Within r2SCAN, BN (space group F4̄3m, #216) ([111] tensile deformation with full transverse and shear relaxation) is found to have a transverse strain (perpendicular to the load and to [1-10], at 10% tensile strain) of -0.7 %, a transverse strain (perpendicular to the load and to [1-10], at 10.6% tensile strain) of -0.7 %, a transverse strain (perpendicular to the load and to [1-10], at 11.2% tensile strain) of -0.8 % and a transverse strain (perpendicular to the load and to [1-10], at 12.5% tensile strain) of -1.0 %.
Within dielectric-dependent r2SCAN hybrid on r2SCAN geometries, the threading edge (a-type) dislocation in SiC (space group P6₃mc, #186) (4H polytype, b = 1/3⟨11-20⟩, line direction [0001], slip plane (11̄00), lowest-energy core found, dislocation dipole with core separation 11 Å) (remark: not checked against measurements) is found to have a line energy (core and elastic parts, mean of two unlike cores) of 2.722 eV/Å.